First-principles data

an estimate of the branch point (r2SCAN) gives orthorhombic Ba2SiO4 a height of the branch point above the valence-band top of 2.82 eV. r2SCAN+rVV10 gives Fm-3m SrSe (100) grown on I-4 InPS4 (100) a work of separation of 0.215 J/m², a shortest distance across of 3.19 Å and an interface dipole of -0.298 eV. r2SCAN+rVV10 predicts that P63mc MgTe (10-10) grown on R-3c Ga2O3 (10-11) has a work of separation of 1.32 J/m², a shortest distance across of 1.98 Å and an interface dipole of 0.378 eV. r2SCAN+rVV10 with HSE06 band edges predicts that Fm-3m BaO (100) on an I-42d ZnGeAs2 (100) substrate has a valence offset (film less substrate) of -2.25 eV and a conduction offset (film less substrate) of -0.0468 eV. r2SCAN+rVV10 predicts that R-3c InF3 (10-14) grown on Fd-3m Ca2Nb2O7 (110) has a work of separation of 1.27 J/m², a shortest distance across of 2.04 Å and an interface dipole of 1.60 eV. r2SCAN+rVV10 gives MgCl2 on WTeS a binding energy of 12.1 meV/Å², a spacing of 3.36 Å and an interface dipole of -0.0999 eV. r2SCAN+rVV10 with HSE06 band edges predicts that I4122 CdAs2 (100) on a F-43m InP (111)B substrate has a valence offset (film less substrate) of 0.117 eV and a conduction offset (film less substrate) of -0.356 eV. r²SCAN predicts that Si (111) contacted by TiSi2 has an interface energy of 1.34 J/m². r2SCAN+rVV10 predicts that R-3c Cr2O3 (0001) grown on F-43m BAs (110) has a work of separation of 0.732 J/m², a shortest distance across of 2.30 Å and an interface dipole of -1.22 eV. r2SCAN+rVV10 gives P63/mmc SrAgP(10-14) on P42/mnm TiO2(100), fit 3 a work of separation of 0.761 J/m², a shortest distance across of 2.13 Å and an interface dipole of -2.10 eV. r2SCAN+rVV10 predicts that P4/mmm MnAl(201) on P6/mmm Li3N(10-10) has a shortest distance across of 1.91 Å and an interface dipole of 2.65 eV. r2SCAN+rVV10 gives Pnma SrNbO3 (010) grown on P4/nmm ThOS (001) (remark: this method failed a lab check: work of separation) a work of separation of 1.57 J/m². r2SCAN+rVV10 gives Cu (111) deposited on Mo-terminated MoC (0001) a work of separation of 3.91 J/m², a work of adhesion (at most twice the metal's surface energy) of 3.71 J/m², a contact angle of 0 degrees and a spacing of 2.24 Å. r2SCAN+rVV10 gives P6322 Ni3N(0001) on Pm-3m CsPbCl3(100) (remark: this method failed a lab check: work of separation) a work of separation of 1.11 J/m². r2SCAN+rVV10 predicts that Cmce BaSiN2 (010) grown on P-4m2 Si3Ge (112) [diamond structure (110)] has a work of separation of 0.552 J/m², a shortest distance across of 3.50 Å and an interface dipole of -3.31 eV. r2SCAN+rVV10 gives Fm-3m SrS(100) on Pnma ThS2(001), fit 2 a work of separation of 0.791 J/m², a shortest distance across of 2.86 Å and an interface dipole of -1.22 eV. r2SCAN+rVV10 gives P4/mmm CoPt (101) grown on Pnma FeB (001) a work of separation of 3.97 J/m², a shortest distance across of 2.06 Å and a contact potential of 0.473 eV. r2SCAN+rVV10 predicts that Fm-3m Al (100) grown on I4/mmm WSi2 (001), fit 2 has a work of separation of 2.60 J/m², a shortest distance across of 2.44 Å and a contact potential of -0.278 eV. r2SCAN+rVV10 with HSE06 band edges predicts that a film of Fm-3m Pt (111) on P-3m1 SrMg2Bi2 (0001) (remark: this method failed a lab check: a barrier's change between two metals on one substrate) has an electron barrier of 0.445 eV. r2SCAN+rVV10 predicts that Fm-3m PtIn2 (110) grown on Fm-3m Cu (100), fit 4 has a work of separation of 2.59 J/m², a shortest distance across of 2.59 Å and a contact potential of -0.171 eV. r²SCAN predicts that a (111)-oriented Co6GaSn surface [P4/mmm, No. 123] has a surface energy of 1.8 J/m2. r²SCAN gives the a-HfO2/ReTi interface (remark: a learned potential made the glass; this method failed a lab check: effective work function on HfO₂) an effective work function of 3.67 eV. r2SCAN+rVV10 with HSE06 band edges predicts that Fm-3m LaN (100) on a P-31m CaSb2O6 (10-12) substrate has a valence offset (film less substrate) of 4.04 eV and a conduction offset (film less substrate) of -0.120 eV. r²SCAN predicts that YCu2Si2 [I4/mmm, No. 139] has a bulk modulus of 125 GPa.